DFT results

GGA-PBE run on ordered LiZnP0.5As0.5 (space group R3m), (11-20) surface plane, 8.3 Å thick layer finished: ionization energy = 4.07 eV